compound  functional  remark  ΔE_sub of Be relative to the most stable Be state there [eV]  energy of the Be_Rh–v_Rh pair above the most favourable Be configuration there [eV]  energy of the Be interstitial/interstitialcy relative to the lowest-energy Be configuration there [eV]
Be diffusion in bulk fcc Rh  DFT (r2SCAN)  this method missed its lab check  0.00  1.79  1.32